Simulation summary

compound; symmetry; case; functional; distance between the Mo-Mo neighbours that the load stretches most (at 12.5% tensile strain) [Å]; distance between the Mo-Mo neighbours that the load stretches most (at 13.3% tensile strain) [Å]; distance between the Mo-Mo neighbours that the load stretches most (at 15% tensile strain) [Å]; distance between the Mo-Mo neighbours that the load stretches most (at 17.5% tensile strain) [Å]
molybdenum; Im-3m, no. 229; ordered alloy formed by replacing 1 out of every 16 Mo atoms with Se, charge-neutral Mo15Se cell with Pm-3m symmetry, uniaxial tensile loading along [100], all other stress components relaxed to zero; DFT (r2SCAN); 3.587; 3.616; 3.676; 3.729